Simulation summary

## ordered TaSe1.5S0.5, two-dimensional crystal
PBEsol results
workfunction: 4.75 eV